a-In-Zn-O (cation ratio In:Zn = 1:2), In atom (bonded to 6 O; 2.58 Å from the defect) at interstitial H (charge +1; as a hydroxyl; nearest metals Zn at 2.5 Å, In at 2.6 Å, Zn at 2.6 Å, Zn at 2.6 Å and In at 3.0 Å) by r2SCAN (remark: not checked against measurements; a learned potential made the glass; includes a lasting rearrangement of the glass; without the cell's charged background, about 0.2 eV higher per unit of positive charge; with the core hole its sign may differ) → In 1s binding energy shift without final-state effects, relative to the In average in the defect-free film 0.07 eV, initial-state In 1s core-level binding energy shift relative to the same atom in the defect-free structure 0.03 eV
a-In-Zn-O (cation ratio In:Zn = 2:1), In atom (bonded to 5 O; to 6 O without the defect; 2.37 Å from the defect) at an O vacancy holding one H (charge -1; as H on metal; the missing O was bonded to 4 In; nearest metals In at 1.7 Å, In at 2.4 Å, In at 2.5 Å, In at 2.5 Å and Zn at 2.8 Å) by r2SCAN (remark: not checked against measurements; a learned potential made the glass; it may ionize in a larger cell; metals trap two of the electrons, and in HSE06 such forms are almost never as stable as charge +1; includes a lasting rearrangement of the glass; without the cell's charged background, about 0.2 eV higher per unit of positive charge; with the core hole its sign may differ) → In 1s binding energy shift without final-state effects, relative to the In average in the defect-free film 0.12 eV, initial-state In 1s core-level binding energy shift relative to the same atom in the defect-free structure 0.28 eV
amorphous In-Ga oxide (In:Ga = 3:1), In atom (bonded to 5 O; to 6 O without the defect; 3.60 Å from the defect) at an O vacancy holding two H (charge 0; as two H on metals; the missing O was bonded to 4 In; nearest metals In at 2.2 Å, In at 2.2 Å, In at 2.2 Å, In at 2.4 Å and In at 3.7 Å) by r2SCAN (remark: not checked against measurements; a learned potential made the glass; with the core hole its sign may differ) → In 1s binding energy shift without final-state effects, relative to the In average in the defect-free film 0.10 eV, initial-state In 1s core-level binding energy shift relative to the same atom in the defect-free structure 0.02 eV
amorphous In-Ga-Zn-O (In:Ga:Zn = 3:2:1), In atom (bonded to 5 O; 3.25 Å from the defect) at an O vacancy holding one H (charge +1; as H on metal; the missing O was bonded to 3 In; nearest metals In at 2.0 Å, In at 2.5 Å, In at 3.2 Å, In at 3.3 Å and Ga at 3.5 Å) by r2SCAN (remark: not checked against measurements; a learned potential made the glass; without the cell's charged background, about 0.2 eV higher per unit of positive charge; with the core hole its sign may differ) → In 1s binding energy shift without final-state effects, relative to the In average in the defect-free film 0.39 eV, initial-state In 1s core-level binding energy shift relative to the same atom in the defect-free structure 0.14 eV
a-In-Zn-O (cation ratio In:Zn = 5:1), In atom (bonded to 5 O; to 6 O without the defect; 2.45 Å from the defect) at an O vacancy (charge +2; the missing O was bonded to 2 In and 1 Zn; nearest metals Zn at 2.3 Å, In at 2.3 Å, In at 2.5 Å, Zn at 3.0 Å and Zn at 3.1 Å) by r2SCAN (remark: not checked against measurements; a learned potential made the glass; without the cell's charged background, about 0.2 eV higher per unit of positive charge; with the core hole its sign may differ) → In 1s binding energy shift without final-state effects, relative to the In average in the defect-free film -0.13 eV, initial-state In 1s core-level binding energy shift relative to the same atom in the defect-free structure 0.56 eV
amorphous In-Ga oxide (In:Ga = 2:1), In atom (bonded to 6 O; 3.71 Å from the defect) at interstitial H (charge -1; as H on metal; nearest metals In at 1.7 Å, Ga at 2.6 Å, In at 2.8 Å, In at 3.0 Å and In at 3.4 Å) by r2SCAN (remark: not checked against measurements; a learned potential made the glass; usually not the lowest form at this charge; includes a lasting rearrangement of the glass; without the cell's charged background, about 0.2 eV higher per unit of positive charge; with the core hole its sign may differ) → In 1s binding energy shift without final-state effects, relative to the In average in the defect-free film -0.28 eV, initial-state In 1s core-level binding energy shift relative to the same atom in the defect-free structure 0.07 eV
a-In-Zn-O (cation ratio In:Zn = 1:3), In atom (bonded to 6 O; 3.94 Å from the defect) at an O vacancy (charge +2; the missing O was bonded to 1 In and 4 Zn; nearest metals Zn at 2.0 Å, Zn at 2.1 Å, Zn at 2.3 Å, In at 2.4 Å and Zn at 3.0 Å) by r2SCAN (remark: not checked against measurements; a learned potential made the glass; includes a lasting rearrangement of the glass; without the cell's charged background, about 0.2 eV higher per unit of positive charge; with the core hole its sign may differ) → In 1s binding energy shift without final-state effects, relative to the In average in the defect-free film -0.07 eV, initial-state In 1s core-level binding energy shift relative to the same atom in the defect-free structure 0.00 eV
amorphous In-Ga-Zn oxide (In:Ga:Zn = 2:1:2), In atom (bonded to 5 O; to 6 O without the defect; 2.28 Å from the defect) at an O vacancy (charge +2; the missing O was bonded to 2 In and 1 Zn; nearest metals In at 2.3 Å, Zn at 2.6 Å, Zn at 2.8 Å, In at 2.9 Å and Zn at 3.2 Å) by r2SCAN (remark: not checked against measurements; a learned potential made the glass; without the cell's charged background, about 0.2 eV higher per unit of positive charge; with the core hole its sign may differ) → In 1s binding energy shift without final-state effects, relative to the In average in the defect-free film 0.74 eV, initial-state In 1s core-level binding energy shift relative to the same atom in the defect-free structure 0.60 eV